Computed values

- Rb2TlTaS4 in I-42m, #121: DFT-HSE06 computed electronic band gap 3.40 eV
- Rb2GeBr6 in Fm-3m, #225: DFT-HSE06 computed electronic band gap 1.60 eV